r2SCAN ΔSCF on r2SCAN+rVV10 geometries predicts that a surface Mo atom (bonded to O, H and 10 Mo, and to F of the adsorbate; 1.2 Å below the adsorbate-free surface's top heavy atom) beside reacted HF (split into F (on Mo) and H (on Mo)) on O(2×1)/Mo(110) with threefold-hollow adsorption at θ_O = 0.5 (areal coverage of 0.89 per square nanometer) (remark: its lab check passed, but had no case like this; other products may be lower) has a BE(Mo 3d5/2) relative to the Fermi edge with single-line experimental calibration of 228.10 eV, a Mo 3d5/2 binding energy shift relative to the substrate peak of 0.20 eV, an initial-state contribution to the Mo 3d5/2 core-level shift relative to the substrate peak of 0.37 eV and a relaxation contribution to the Mo 3d5/2 chemical shift with respect to the substrate peak of -0.17 eV.